Simulation summary

- tetragonal AlEu2Zn7 (P-4m2, tetragonal): DFT-PBEsol net moment 1.38 μB per atom